Simulation summary

HSE06@PBE predicts that an ordered In0.5Al0.5As0.5Sb0.5(110) slab (#17) (thickness t = 13.1 Å) has a calculated lowest direct band-gap energy E_dir of 1.312 eV.